Calculations on ZrSn2GeSi2N8 (Pm) with DFT (LDA) (remark: doubtful: it includes the strain energy of another functional's geometry) yield an energy of mixing from Sn3GeSi2N8 and Zr3GeSi2N8 in the Pm structure of 0.995 meV/atom.